DFT results

* amorphous InGaZnO4 of low density (5.53 g/cm³), H atom (neighbours In at 1.69 Å (which has 4 O); nearest O at 2.42 and 2.87 Å) at an O vacancy holding two H (charge 0; as two H on metals; the missing O was bonded to 1 In, 1 Ga and 1 Zn; nearest metals Zn at 2.6 Å, In at 2.6 Å, Ga at 2.7 Å, Zn at 2.9 Å and Zn at 3.2 Å): r2SCAN meta-GGA (remark: such values missed their lab check, which had only other elements; a learned potential made the glass) ²H quadrupolar coupling constant (C_Q) 0.069 MHz, electric field gradient asymmetry parameter 0.07